DFT results

r²SCAN predicts that Ti3Ge (P4_2/n, no. 86) has a largest atomic moment of 0.67 μB, a magnetisation of 0.00 T, a size of the spin polarisation at Fermi level of 0.00 % and a lead of parallel spins over the best other order of -32 meV per magnetic atom.